Calculated properties

ZnCd2SeTe2 (P3m1, #156) by DFT (PBEsol) => electron effective mass 0.06 m_0
MgBeZn2S4 (R3m) by LMBJ => electron effective mass 0.31 m_0
AgYSr2Se4 (P2/m, #10) by DFT (PBEsol) => electron effective mass 0.41 m_0
Hf4SnO9 (C2, #5) by HSE06 hybrid DFT => electron effective mass 1.66 m_0
ScSbO3 (R3m, #160) by r2SCAN meta-GGA => electron effective mass 0.61 m_0
Ag2PbGeS2Se2 (C2) by DFT (PBEsol) => electron effective mass 0.44 m_0
GaAuTi (F-43m, #216) by r2SCAN meta-GGA => electron effective mass 0.81 m_0
PtScP (F-43m, #216) by TM (remark: doubtful: the gap is so narrow that the bands may be inverted) => electron effective mass 0.07 m_0
AuInS2 (R-3m) by AK13 => electron effective mass 0.27 m_0
SnTi2Sr3O9 (P-3m1, #164) by DFT-LDA => electron effective mass 1.16 m_0
CdK2Cl2Br2 (I4/mmm, #139) by SOGGA => electron effective mass 0.44 m_0
Ba3B2Hf3O12 (P-62m, #189) by r2SCAN meta-GGA => electron effective mass 0.71 m_0
Al3NbO7 (Cmcm) by r²SCAN+D3(BJ)-ATM (remark: doubtful) => electron effective mass 1.42 m_0
HgCdMgTe3 (Cm, #8) by PBEsol+D3(BJ) => electron effective mass 0.06 m_0
Na2HgTe (Fm-3m) by DFT (PBEsol) => electron effective mass 0.19 m_0
SnSrBa (F-43m, #216) by r2SCAN meta-GGA => electron effective mass 0.96 m_0
Al4CdAs4Se (R3m, #160) by HSE06 hybrid DFT => electron effective mass 0.33 m_0
TlKTe2 (I4/mcm, #140) by HISS => electron effective mass 0.23 m_0
Cs2KH6N3 (Cm) by DFT (PBEsol) => electron effective mass 0.40 m_0
SnSiO4 (C222_1, #20) by HSE06 hybrid DFT => electron effective mass 0.53 m_0
GaInSc3N5 (Imm2, #44) by DFT (PBEsol) (remark: doubtful) => electron effective mass 0.44 m_0
Ba4SbTe2Br (I4/mmm, #139) by DFT (PBEsol) (remark: doubtful) => electron effective mass 0.34 m_0
PbZr3O8 (C222, #21) by HSE06 hybrid DFT => electron effective mass 1.91 m_0
Y2HfTiN2O4 (C2) by r2SCAN meta-GGA => electron effective mass 0.87 m_0
SrBaSe2O6 (R-3, #148) by r²SCAN+D4 => electron effective mass 2.20 m_0
SnCs2Sb2 (Ibam, #72) by rev-vdW-DF2 => electron effective mass 0.93 m_0
InSc5N6 (Pmmm, #47) by DFT (PBEsol) (remark: doubtful) => electron effective mass 0.24 m_0
CuZnAlSe3 (Cm) by DFT (PBEsol) => electron effective mass 0.10 m_0
SrBaSi4 (F-43m, #216) by MS-PBEl => electron effective mass 0.19 m_0
Al2Ga5As4Sb3 (R3m, #160) by HISS => electron effective mass 0.08 m_0
Al2Ga2TeSe5 (P1, #1) by r2SCAN meta-GGA => electron effective mass 0.31 m_0
BiAlCl6 (P312, #149) by mTASK (remark: doubtful) => electron effective mass 2.46 m_0